When Ba2PrSbO6 (space group R-3) is calculated with DFT (r2SCAN), the average self-force constant of Ba is 85 N/m, the average self-force constant of Pr is 252 N/m, the average self-force constant of Sb is 568 N/m and the average self-force constant of O is 167 N/m.
We ran r2SCAN+rVV10 on MnFeSe2 (space group P-4m2) and found that its average self-force constant of Mn is 132 N/m, its average self-force constant of Fe is 117 N/m and its average self-force constant of Se is 122 N/m.
When Fe12O13 (space group P1) is calculated with r2SCAN+U, the average self-force constant of Fe is 162 N/m and the average self-force constant of O is 152 N/m.
When Ba2Sn (space group Pnma) is calculated with DFT (r2SCAN), the average self-force constant of Ba is 41 N/m and the average self-force constant of Sn is 50 N/m.
When beta-beryllium diiodide is calculated with r2SCAN+rVV10, the average self-force constant of Be is 96 N/m and the average self-force constant of I is 79 N/m.
We ran DFT (r2SCAN) on GdScSi (space group I4/mmm) and found that its average self-force constant of Gd is 91 N/m, its average self-force constant of Sc is 96 N/m and its average self-force constant of Si is 97 N/m.
When C6H6ClNO2 (space group P2_1/m) is calculated with r2SCAN+rVV10, the average self-force constant of C is 834 N/m, the average self-force constant of H is 226 N/m, the average self-force constant of O is 487 N/m, the average self-force constant of N is 902 N/m and the average self-force constant of Cl is 45 N/m.
When Cs3TaSe4 (space group Pnma) is calculated with r2SCAN+rVV10, the average self-force constant of Cs is 28 N/m, the average self-force constant of Ta is 389 N/m and the average self-force constant of Se is 109 N/m.